Computed values

Crystal, System, Method, Remark, Result
SiCl2I2(ads) → SiClI2(ads) + Cl(ads) on Si-terminated tetragonal WSi2(112), -, optB88-vdW//rev-vdW-DF2, the same calculation in rev-vdW-DF2 missed its lab check; an adsorbate has partly split; further bonds break past the saddle, barrier height from the adsorbed reactant to the transition state 0.82 eV
F/Al3Ti(110) adlayer system with atomic F on the Al termination, lateral cell area: 1.4 nm², r2SCAN+rVV10//rev-vdW-DF2, not checked against measurements; lies above a mixture of thinner and denser layers in rev-vdW-DF2, "mean reaction energy per adsorbate for forming the adlayer from F2(g), at 2.1 nm⁻² -4.48 eV; mean reaction energy per adsorbate for forming the adlayer from F2(g), at 4.3 nm⁻² -4.49 eV"
clean W(110) surface, "reaction Mo(CO)6 → Mo(CO)5* + CO*, slab cell with a surface area of 1.13 nm²", optB88-vdW//r2SCAN+rVV10, "r2SCAN+rVV10 missed its lab check on barriers; from a constrained structure, not a true saddle", transition-state energy referenced to the reactants at infinite separation -4.50 eV
La-doped wurtzite Al0.75Sc0.25N with La on 16.7% of cation sites, "+3% biaxially strained (0001) film, disorder represented by a single Al28Sc12La8N48 SQS, concerted polarization flip through the flat-layered hexagonal structure", HSE06 on r2SCAN+rVV10 geometries, -, calculated E_gap (at the transition state) 2.21 eV
"InGaZnO4 (amorphous, quench rate = 3 K/ps)", "Zn atom (bonded to 5 O at 1.93 to 2.21 Å), melt-quench model no. 5, without defects", r2SCAN with semicore states, such values missed their lab check; a learned potential made the glass, ⁶⁷Zn NQCC (C_Q) -18.3 MHz
"CH2NH2* dissociation to CHNH2* + H* on the (110) face of the γ phase of TiAl, Al-terminated", -, optB88-vdW//rev-vdW-DF2, the same calculation in rev-vdW-DF2 missed its lab check, barrier height from the adsorbed reactant to the transition state 1.00 eV
gaseous AlF2Br, name: bromodifluoroaluminium, ωB97M-V without VV10//ωB97X-D3(BJ), not checked against measurements, average static electronic dipole polarizability 6.25 Å³
"iPrOH adsorbed on bare TiN(111), ending in Ti", "intact molecule, surface coverage 1.08 nm^-2", vdW-DF2, "the same calculation in r2SCAN+rVV10 missed its lab check; at best metastable, as a reacted form is lower in r2SCAN+rVV10", "adsorption energy, defined as E(adsorbate/surface) − E(surface) − E(free adsorbate) -1.01 eV"